Calculated properties

| formula | system | method | remark | result |
|---|---|---|---|---|
| scission of surface-bound CH2C(CH)CH2 into surface-bound CH2CCH2 and CH on the Al/Ir termination of IrAl(110) | - | rev-vdW-DF2 | - | stretched C–C distance of the dissociating bond in the transition state 2.27 angstrom; imaginary frequency of the transition state (magnitude, rigid slab) 78 cm-1; net atomic Bader charges summed over the adsorbate in the transition state -1.14 e; zero-point energy correction to the forward activation energy -0.12 eV |
| CrB-type niobium monoboride | geometry optimized at the r²SCAN level, axis convention c < a < b | DFT (r2SCAN) | - | mean Fermi velocity vF 7.01 ×10⁵ m/s |
| surface reaction W(CH3)6_ads → W(CH3)5_ads + CH3_ads on tetragonal WSi2(112), Si termination | - | harmonic transition-state theory on rev-vdW-DF2 | this method missed its lab check on barriers | log10 k_fwd (s⁻¹) at 200 °C 11.7; log10 k_fwd (s⁻¹) at 300 °C 11.9; log10 k_fwd (s⁻¹) at 400 °C 12.0; 300 °C reverse rate constant per site at unit coverages, log10(k/s⁻¹) -4.2; log10 of the reaction probability per incident gas molecule at 300 °C -0.2 |
| gallium nitride (GaN) | substitutional Sr on the Ga site, spin-polarized, total moment 1 μB at charge state 0 and 0 μB at charge state -1 | DD-r2SCAN + one-dimensional multiphonon theory with HSE06 coupling | from an extrapolated curve; near or past the s-wave limit, so it only shows fast capture; such values missed their lab check badly, and real capture can be far faster | direct non-radiative multiphonon capture cross-section for holes at 300 K, defect initially in charge state -1 1.2e-14 cm² |